First-principles data

* Sc6SiSe3S2 (space group C2/m), point defect Ti_{Sc} (site 2 of 2), 1/18 substitution: HSE06 density of electronic states g(E) within roughly 0.4 eV on either side of the Fermi level 0.357 states/eV per atom
* LaRu2GeSi (space group I4mm): r²SCAN density of electronic states g(E) within roughly 0.4 eV on either side of the Fermi level 0.443 states/eV per atom
* MgPd2Cu (space group I4/mmm): r2SCAN+SOC density of electronic states g(E) within roughly 0.4 eV on either side of the Fermi level 0.230 states/eV per atom
* SrPdAs (space group Cmcm): r²SCAN (remark: doubtful) density of electronic states g(E) within roughly 0.4 eV on either side of the Fermi level 0.559 states/eV per atom
* CaPdAu (space group C2/m): r2SCAN+D3(BJ) density of electronic states g(E) within roughly 0.4 eV on either side of the Fermi level 0.337 states/eV per atom
* HfNb2MoO6 (space group R3): SCAN+rVV10 density of electronic states g(E) within roughly 0.4 eV on either side of the Fermi level 0.551 states/eV per atom
* SrScSb (space group I4/mmm), point defect Ti_{Sc}, 1/10 substitution: HISS density of electronic states g(E) within roughly 0.4 eV on either side of the Fermi level 0.416 states/eV per atom, spin polarisation of the electronic states near the Fermi level 36.52 %, net spin magnetisation per cell 10.34 Bohr magnetons, largest local spin magnetic moment μ_spin 2.160 Bohr magnetons
* Ca3Pt4Ga4 (space group I-42m), point defect V_{Ca}^{0} (site 2 of 2), supercell of 33 atoms: LAK density of electronic states g(E) within roughly 0.4 eV on either side of the Fermi level 0.365 states/eV per atom
* SrAgAl6 (space group P4/mmm), point defect Cu_{Ag}, 1/4 substitution: PBEsol density of electronic states g(E) within roughly 0.4 eV on either side of the Fermi level 0.269 states/eV per atom
* gamma-molybdenum monocarbide (space group P-6m2), point defect Bi_{Mo}, 1/18 substitution: PBEsol density of electronic states g(E) within roughly 0.4 eV on either side of the Fermi level 0.273 states/eV per atom
* Ta6Cr5Mn (space group Immm): HSE06 density of electronic states g(E) within roughly 0.4 eV on either side of the Fermi level 0.784 states/eV per atom
* Ag2NiGaF8 (space group Cmmm): r2SCAN+rVV10 density of electronic states g(E) within roughly 0.4 eV on either side of the Fermi level 0.321 states/eV per atom, spin polarisation of the electronic states near the Fermi level 50.24 %, largest local spin magnetic moment μ_spin 1.543 Bohr magnetons
* Sr2Pd4PAs3 (space group P-4m2), point defect V_{As}^{0} (4-fold site), supercell of 40 atoms: MS-B86bl density of electronic states g(E) within roughly 0.4 eV on either side of the Fermi level 0.508 states/eV per atom
* Nb3Au (space group Pm-3n): r2SCAN+SOC density of electronic states g(E) within roughly 0.4 eV on either side of the Fermi level 1.140 states/eV per atom
* Mg14InBi (space group P4/mmm), point defect In_{Mg}^{0} (site 3 of 5), supercell of 32 atoms: LDA density of electronic states g(E) within roughly 0.4 eV on either side of the Fermi level 0.388 states/eV per atom
* YCu4 (space group Fmmm), point defect Zr_{Y}, 1/6 substitution: r²SCAN density of electronic states g(E) within roughly 0.4 eV on either side of the Fermi level 0.445 states/eV per atom
* Sn6GeSi3 (space group R3m), point defect V_{Si}^{0} (next to 3 Si and 1 Sn), supercell of 30 atoms: r²SCAN density of electronic states g(E) within roughly 0.4 eV on either side of the Fermi level 0.236 states/eV per atom
* Sc3Mn2IrGe3 (space group Amm2): TPSS density of electronic states g(E) within roughly 0.4 eV on either side of the Fermi level 0.640 states/eV per atom, spin polarisation of the electronic states near the Fermi level -21.32 %, largest local spin magnetic moment μ_spin 3.081 Bohr magnetons
* Ru2RhAl3 (space group P4/mmm), point defect Ag_{Rh}, 1/4 substitution: AM05 density of electronic states g(E) within roughly 0.4 eV on either side of the Fermi level 0.524 states/eV per atom
* Rb2NaMgF6 (space group Fm-3m), point defect Li_{Mg}, 1/4 substitution: SCAN density of electronic states g(E) within roughly 0.4 eV on either side of the Fermi level 1.537 states/eV per atom
* Co5B2Si (space group Fmmm), neutral B vacancy, 32-atom cell: PBEsol (remark: doubtful: it relaxed to a cell whose proportions differ from the given one's by over 8%) density of electronic states g(E) within roughly 0.4 eV on either side of the Fermi level 0.955 states/eV per atom, spin polarisation of the electronic states near the Fermi level -31.09 %, net spin magnetisation per cell 10.46 Bohr magnetons, largest local spin magnetic moment μ_spin 0.851 Bohr magnetons
* Pt2NiAl3 (space group P-4m2), point defect Hg_{Al} (site 1 of 3), 1/12 substitution: HSE03 density of electronic states g(E) within roughly 0.4 eV on either side of the Fermi level 0.378 states/eV per atom
* YRuRh2C (space group Cmmm), point defect Ir_{Rh}, 1/12 substitution: LDA density of electronic states g(E) within roughly 0.4 eV on either side of the Fermi level 0.534 states/eV per atom
* LaTiO3 (lanthanum titanium trioxide) (space group R-3c): HSE06 density of electronic states g(E) within roughly 0.4 eV on either side of the Fermi level 0.348 states/eV per atom
* Ti3FeAl3Si2 (space group P31m): HSE06 density of electronic states g(E) within roughly 0.4 eV on either side of the Fermi level 0.487 states/eV per atom
* Ru5Rh3Co4 (space group P3m1), point defect Ni_{Co} (next to 6 Co, 3 Rh and 3 Ru), x_Ni = 6.25%: PBEsol density of electronic states g(E) within roughly 0.4 eV on either side of the Fermi level 1.085 states/eV per atom, spin polarisation of the electronic states near the Fermi level -10.34 %, net spin magnetisation per cell 22.18 Bohr magnetons, largest local spin magnetic moment μ_spin 1.705 Bohr magnetons
* Nb2S (space group C2/m), Se substituting for S (site 1 of 2), 1 in 12: OFR2 density of electronic states g(E) within roughly 0.4 eV on either side of the Fermi level 0.577 states/eV per atom
* Hf3Rh2In3 (space group P31m), point defect Sn_{In}, 1/18 substitution: SCAN+rVV10 density of electronic states g(E) within roughly 0.4 eV on either side of the Fermi level 0.399 states/eV per atom
* Ru3Pt4NiAl4 (space group Cm), point defect Pt_{Al}^{0} (next to 4 Pt and 3 Ru), supercell of 36 atoms: HSE06 density of electronic states g(E) within roughly 0.4 eV on either side of the Fermi level 0.478 states/eV per atom
* YMnCo4 (space group F-43m), neutral Co-on-Y antisite, 24-atom cell: HSE06 density of electronic states g(E) within roughly 0.4 eV on either side of the Fermi level 0.328 states/eV per atom, spin polarisation of the electronic states near the Fermi level -35.01 %, largest local spin magnetic moment μ_spin 4.079 Bohr magnetons
* AgIn3Sn2S8 (space group R3m), Pb substituting for Sn (6-fold site), 1 in 4: r²SCAN density of electronic states g(E) within roughly 0.4 eV on either side of the Fermi level 0.048 states/eV per atom
* V4Cr3Ru (space group Pmmm): r²SCAN density of electronic states g(E) within roughly 0.4 eV on either side of the Fermi level 0.652 states/eV per atom